formula	system	method	cell volume normalised by the number of cation sites [Å³]
non-polar orthorhombic (Pbcn) HfO2 with Ta on 12.5% of the cation sites and compensating vacancies on 3.12% of the cation sites	stress-free, one quasi-random Hf27Ta4O64 cell	r2SCAN+rVV10	36.17